First-principles data

β-Ga2O3, Li_Ga defect, charge +1, spin 3/2, on the Ga site with 4 O at a mean 1.84 Å, about Cs symmetry by HSE06 (remark: the ground state is unsure) → sum of Ga atomic spin populations -0.06 electrons, sum of Li atomic spin populations -0.01 electrons, sum of O atomic spin populations 3.07 electrons
wurtzite GaN (P63mc), P on N's site next to P on N's site, charge +1, spin 1/2, about Cs symmetry by HSE06 (remark: this charge is never the stable one) → sum of Ga atomic spin populations 0.17 electrons, sum of N atomic spin populations 0.26 electrons, sum of P atomic spin populations 0.57 electrons